When neutral titanium on the strontium site in O6RuSr2Ti (space group Fm-3m, no. 225) (40-atom cell) is calculated with r²SCAN, the N(E) within ~0.4 eV of EF is 0.205 states/eV per atom, the spin polarization ratio near the Fermi energy is -91.24 %, the M_tot per cell is 6 μ_B and the maximum local spin moment is 1.188 μ_B.

When neutral yttrium on the manganese site in BaMnS4Y (space group P21/m, no. 11) (28-atom cell) is calculated with PBEsol, the N(E) within ~0.4 eV of EF is 0.176 states/eV per atom, the spin polarization ratio near the Fermi energy is 80.18 %, the M_tot per cell is 12 μ_B and the maximum local spin moment is 3.192 μ_B.

We ran optPBE-vdW on TaNbAu (space group P4/nmm) and found that its N(E) within ~0.4 eV of EF is 0.731 states/eV per atom.

When a bromine atom occupying an oxygen lattice site (site 1 of 3) in Cu3O5Sr2 (space group Cmmm, no. 65) (10% Br) is calculated with r2SCAN+SOC, the N(E) within ~0.4 eV of EF is 0.176 states/eV per atom.

When CN2Nb2V (space group Pm, no. 6) is calculated with HSE12s, the N(E) within ~0.4 eV of EF is 0.375 states/eV per atom.

We ran PBEsol on a rhodium atom occupying a molybdenum lattice site (6-fold site) in B2Mo3 (space group P4/mbm, no. 127) (1 in 18) and found that its N(E) within ~0.4 eV of EF is 0.513 states/eV per atom.

When a neutral O interstitial in Pt5Cu (space group P4/mmm) (24-atom cell) is calculated with r²SCAN, the N(E) within ~0.4 eV of EF is 1.233 states/eV per atom.

We ran PBEsol on a neutral niobium-site vacancy (site 2 of 5) in Nb14SnTa (space group P4/mmm, no. 123) (32-atom cell) and found that its N(E) within ~0.4 eV of EF is 1.067 states/eV per atom.

When a neutral Al-on-Ir antisite in IrCuAl6 (space group P4/mmm) (32-atom cell) is calculated with r2SCAN+rVV10, the N(E) within ~0.4 eV of EF is 0.349 states/eV per atom.

When Hf2Se4TaTe2 (space group P3m1, no. 156) is calculated with HSE12s, the N(E) within ~0.4 eV of EF is 0.272 states/eV per atom.

When a neutral Sr vacancy (4-fold site) in Sr5Ag2In (space group Fmmm) (32-atom cell) is calculated with HISS, the N(E) within ~0.4 eV of EF is 0.587 states/eV per atom.

We ran MVS on Mn substituting for Ti in TiSi2 (space group P3212) (1 in 9) and found that its N(E) within ~0.4 eV of EF is 0.346 states/eV per atom.